Computed values

We ran BEEF-vdW on Ti2TaGe2 in P4/mbm and found that its enthalpy of formation is -0.56 eV per atom. We ran r2SCAN on MoW2Ni3P3 in Amm2 and found that its enthalpy of formation is -0.43 eV per atom.